Simulation summary

With RPBE on rescaled r²SCAN geometries, we obtain for fluorine trapped by the nitrogen vacancy in VN [No. 187] (remark: not checked against measurements) a log10 of the vacancy-to-host-atom ratio at which half of the fluorine is trapped at 100 °C of -70.3, a log10 of the vacancy-to-host-atom ratio at which half of the fluorine is trapped at 400 °C of -39.3 and a log10 of the vacancy-to-host-atom ratio at which half of the fluorine is trapped at 800 °C of -25.0.

With PBEsol on rescaled r²SCAN geometries, we obtain for fluorine trapped by the hafnium vacancy in HfB$_{2}$ [No. 191] (remark: not checked against measurements) a log10 of the vacancy-to-host-atom ratio at which half of the fluorine is trapped at 100 °C of -45.5, a log10 of the vacancy-to-host-atom ratio at which half of the fluorine is trapped at 400 °C of -25.9 and a log10 of the vacancy-to-host-atom ratio at which half of the fluorine is trapped at 800 °C of -16.8.

With RPBE on rescaled r²SCAN geometries, we obtain for F trapped at a vacancy of C in W2C [P-31m] (the lowest of the inequivalent C sites) (remark: not checked against measurements; includes the vacancy's move to another kind of site) a log10 of the vacancy-to-host-atom ratio at which half of the fluorine is trapped at 100 °C of -1.3, a log10 of the vacancy-to-host-atom ratio at which half of the fluorine is trapped at 400 °C of -0.8 and a log10 of the vacancy-to-host-atom ratio at which half of the fluorine is trapped at 800 °C of -0.6.

Calculations on F trapped at a vacancy in Au [Fm-3m] with PBEsol on rescaled r²SCAN geometries (remark: not checked against measurements; it has a very soft mode at the vacancy, so its vibrations are rough) yield a log10 of the vacancy-to-host-atom ratio at which half of the fluorine is trapped at 100 °C of -25.2, a log10 of the vacancy-to-host-atom ratio at which half of the fluorine is trapped at 400 °C of -14.6 and a log10 of the vacancy-to-host-atom ratio at which half of the fluorine is trapped at 800 °C of -9.7.